* Mn<sub>5</sub>Ni [#194]: MACE-MPA-0 (machine-learned potential) (remark: without LO-TO splitting) highest-frequency Γ mode without LO–TO splitting 326 cm^-1
* CsRbSrH4 [Cmcm]: AM05 (remark: without LO-TO splitting) highest-frequency Γ mode without LO–TO splitting 1237 cm^-1
* Sr<sub>3</sub>HfGeO<sub>7</sub> [#107]: MACE-MPA-0+D3(BJ) (machine-learned potential) (remark: without LO-TO splitting) highest-frequency Γ mode without LO–TO splitting 716 cm^-1
* CuFeBi [#129]: PET-OMat-S (machine-learned potential) (remark: without LO-TO splitting) highest-frequency Γ mode without LO–TO splitting 215 cm^-1
* Hf<sub>2</sub>Co<sub>6</sub>C [#225]: PBEsol (remark: without LO-TO splitting) highest-frequency Γ mode without LO–TO splitting 658 cm^-1
* K2O, sheet: WC (remark: without LO-TO splitting) highest-frequency Γ mode without LO–TO splitting 293 cm^-1
* Sc<sub>2</sub>PSe [#59]: PET-MAD-S 1.6 (machine-learned potential) (remark: without LO-TO splitting) highest-frequency Γ mode without LO–TO splitting 337 cm^-1
* C<sub>28</sub>H<sub>14</sub>Br<sub>2</sub>N<sub>4</sub> [#2]: rVV10 (remark: without LO-TO splitting) highest-frequency Γ mode without LO–TO splitting 3122 cm^-1
* CaSO [#44]: PBEsol (remark: without LO-TO splitting) highest-frequency Γ mode without LO–TO splitting 724 cm^-1
* V<sub>3</sub>Mn<sub>4</sub>Si [#166]: PET-OMat-S (machine-learned potential) (remark: without LO-TO splitting) highest-frequency Γ mode without LO–TO splitting 350 cm^-1
* MnCo<sub>2</sub>B<sub>4</sub> [#71]: MACE-MPA-0 (machine-learned potential) (remark: without LO-TO splitting) highest-frequency Γ mode without LO–TO splitting 853 cm^-1
* MoRu<sub>6</sub>Co [#35]: MACE-MPA-0 (machine-learned potential) (remark: without LO-TO splitting) highest-frequency Γ mode without LO–TO splitting 206 cm^-1
* KIrO2 [P-3m1]: SevenNet-0 (machine-learned potential) (remark: without LO-TO splitting) highest-frequency Γ mode without LO–TO splitting 460 cm^-1
* Li<sub>2</sub>LaSbTe<sub>3</sub>S [#6]: PET-OMat-S+D3(BJ) (machine-learned potential) (remark: without LO-TO splitting) highest-frequency Γ mode without LO–TO splitting 309 cm^-1
* C8H4Cl2N2 [C2/c]: PET-MAD-S 1.6+D3(BJ) (machine-learned potential) (remark: without LO-TO splitting) highest-frequency Γ mode without LO–TO splitting 3193 cm^-1
* In<sub>3</sub>Al<sub>2</sub>P<sub>4</sub>Sb [#160]: SevenNet-l3i5 (machine-learned potential) (remark: without LO-TO splitting) highest-frequency Γ mode without LO–TO splitting 424 cm^-1
* Y<sub>4</sub>AuZn [#123]: MACE-MPA-0 (machine-learned potential) (remark: without LO-TO splitting) highest-frequency Γ mode without LO–TO splitting 132 cm^-1
* InSnO<sub>3</sub> [#162]: SevenNet-l3i5 (machine-learned potential) (remark: without LO-TO splitting) highest-frequency Γ mode without LO–TO splitting 621 cm^-1
* Sc<sub>5</sub>Ga<sub>2</sub>C<sub>3</sub> [#166]: MACE-MPA-0 (machine-learned potential) (remark: without LO-TO splitting) highest-frequency Γ mode without LO–TO splitting 546 cm^-1
* CsClF6 [R-3m]: SevenNet-0 (machine-learned potential) (remark: without LO-TO splitting) highest-frequency Γ mode without LO–TO splitting 565 cm^-1
* LaIrAl<sub>6</sub> [#123]: SevenNet-0 (machine-learned potential) (remark: without LO-TO splitting) highest-frequency Γ mode without LO–TO splitting 415 cm^-1
* Fe4Pd4Pt5 [I4/m]: EAM (force field) (remark: without LO-TO splitting) highest-frequency Γ mode without LO–TO splitting 227 cm^-1
* TlPrS<sub>2</sub> [#166]: MACE-MPA-0 (machine-learned potential) (remark: without LO-TO splitting) highest-frequency Γ mode without LO–TO splitting 236 cm^-1
* UV<sub>2</sub> [#227], +4.5% uniaxial strain along [001]: HSE06 (remark: without LO-TO splitting) highest-frequency Γ mode without LO–TO splitting 302 cm^-1